Simulation summary

crystal & case & theory & remark & result \\
\hline
InGaZnO$_4$ in the amorphous state & In atom (with a share of the trapped electrons; neighbours O at 2.10, 2.13 and 2.14 Å; nearest metal In at 2.79 Å; 2.74 Å from the defect) at interstitial H (charge -1; as a hydroxyl; nearest metals Zn at 2.4 Å, Ga at 2.5 Å, Ga at 2.5 Å, In at 2.7 Å and Zn at 3.2 Å) & LAK on r2SCAN geometries & such values missed their lab check, which had only other elements; a learned potential made the glass; metals trap two of the electrons, and in HSE06 such forms are almost never as stable as charge +1; includes a lasting rearrangement of the glass; the sign means little, as η is near 1 & quadrupole coupling C_Q of ¹¹⁵In -231 MHz; field-gradient asymmetry η 0.81 \\
amorphous multicomponent oxide with In, Ga and Zn cations in a mole ratio of 3:2:1 & In atom (bonded to 6 O; to 5 O without the defect; 3.53 Å from the defect) at interstitial H (charge -1; as a hydroxyl; nearest metals Zn at 2.3 Å, Ga at 2.5 Å, In at 2.7 Å, In at 2.7 Å and In at 2.7 Å) & LAK on r2SCAN geometries & such values missed their lab check, which had only other elements; a learned potential made the glass; it may ionize in a larger cell; metals trap two of the electrons, and in HSE06 such forms are almost never as stable as charge +1; includes a lasting rearrangement of the glass & quadrupole coupling C_Q of ¹¹⁵In 169 MHz \\